CdPb₂Se₃ (space group P3̄m1) by PBE -> bulk modulus K 51 GPa
ordered InP₀.₂₅As₀.₅Sb₀.₂₅ (space group Pmm2) by PBE -> volume per atom 30 Å3/atom
Ge₇Si₆Sn (space group C2), (100) in-plane biaxial strain of -1% by PET-OMAD-S (machine-learned potential) -> volume per atom 22 Å3/atom
HfSe₂SnTe₂ (space group P2/m) by rVV10 -> volume per atom 31 Å3/atom
GaInO₃ (space group R3c) by PBEsol -> crystal density 6.981 g/cm3, mean NN distance 1.979 Å, a 5.268 Å, unit-cell edge length c 13.81 Å, average Ga-site bond length (6 nearest neighbors) 2.025 Å
Al₃BN₆Y₂ (space group Cm), under an applied pressure of 3 GPa by HSEsol -> theoretical bandgap 3.3 eV
In2GaAlS6 (space group P-6m2) by HSE06@PBE -> theoretical smallest direct gap 1.028 eV
Cr₃O₈W (space group Pm), (001) in-plane biaxial strain of -1.5% by revPBE -> magnetization M 0.6 Bohr magnetons per atom
ordered CdSe₀.₇₅Te₀.₂₅ (space group Pmm2), using the Hg₄Se₃Te cell parameters by LDA -> bulk modulus K 48 GPa
ordered In₀.₈Ga₀.₂P₀.₂As₀.₈ (space group I4mm) by PBE -> a 3.989 Å, unit-cell edge length c 28.26 Å, crystal density 6.350 g/cm3, mean NN distance 2.743 Å, shortest center-to-vertex distance in the P coordination polyhedron 2.535 Å, maximum first-shell bond length around phosphorus 2.865 Å
wurtzite gallium phosphide, using the AlP cell parameters by PBEsol -> mean NN distance 2.366 Å, average Ga-site bond length (4 nearest neighbors) 2.368 Å
ordered GaTe₀.₃₇₅Se₀.₃₇₅S₀.₂₅ (space group Pm) by rSCAN -> theoretical bandgap 1.1 eV